{"compound": "Ge1 S1 Se1 Sn1", "space_group": "No. 11", "system": "2D form, 2 layers", "method": "rev-vdW-DF2", "ionization energy [eV]": 4.88}
{"compound": "sodium bismuth sulfide", "space_group": "No. 166", "system": "(11-20) face, 4.1 Å film", "method": "GGA-PBE", "ionization energy [eV]": 4.94}
{"compound": "InGaS2", "space_group": "P-3m1", "system": "sheet, 2 layers", "method": "r2SCAN+D4", "ionization energy [eV]": 6.13}
{"compound": "titanium orthosilicate", "space_group": "No. 31", "system": "(010) face, 9.0 Å film", "method": "optB86b-vdW", "ionization energy [eV]": 7.76}
{"compound": "Bi1 Sb1 Te3", "system": "sulfur at the tellurium position (next to 1 Bi and 2 Sb) in a sheet, 1 in 12", "method": "rSCAN", "remark": "doubtful", "ionization energy [eV]": 5.61}
{"compound": "gallium aluminum telluride GaAlTe2", "system": "2D form, under -0.8% of biaxial strain in its plane", "method": "HSEsol", "remark": "doubtful", "ionization energy [eV]": 5.89}
{"compound": "sodium nitrite", "space_group": "No. 44", "system": "(100) face, 8.9 Å film", "method": "r2SCAN meta-GGA", "ionization energy [eV]": 5.71}
{"compound": "cesium lithium bromide CsLiBr2", "space_group": "No. 129", "system": "(100) face, 7.8 Å film", "method": "HSE06@PBE", "ionization energy [eV]": 6.72}
{"compound": "C6 Pb1 Si5", "space_group": "No. 157", "system": "(10-10) face, 4.8 Å film", "method": "DFT-LDA", "ionization energy [eV]": 5.64}
{"compound": "niobium pentoxide", "space_group": "No. 59", "system": "(100) face, 9.5 Å film", "method": "GGA-PBEsol", "ionization energy [eV]": 6.32, "lab value": "Nb2O5 (phase not stated): ionisation energy 7.79 eV"}
{"compound": "cadmium mercury telluride CdHgTe2", "space_group": "No. 26", "system": "(110) face, 11.9 Å film", "method": "r2SCAN+D4", "ionization energy [eV]": 5.31}
{"compound": "titanium dioxide", "space_group": "No. 62", "system": "(010) face, 7.5 Å film", "method": "GGA-PBEsol", "ionization energy [eV]": 7.74, "lab value": "TiO2 (anatase, I41/amd): ionisation energy 7.3 eV (valence band maximum relative to vacuum)"}
{"compound": "intermetallic Zr2IrAuSn2", "space_group": "No. 160", "system": "(11-20) face, 4.5 Å film", "method": "GGA-PBE", "ionization energy [eV]": 4.10}
{"compound": "beta-InGaO3", "system": "(001) face, 5.9 Å film", "method": "GGA-PBEsol", "ionization energy [eV]": 6.66}
{"compound": "Th2S3-type titanium(III) oxide", "system": "(100) face, 3.9 Å film", "method": "GGA-PBE", "ionization energy [eV]": 4.53}
{"compound": "Cd1 Pb1 S1 Se1", "space_group": "No. 160", "system": "(11-20) face, 4.0 Å film", "method": "HSE06@PBE", "ionization energy [eV]": 5.63}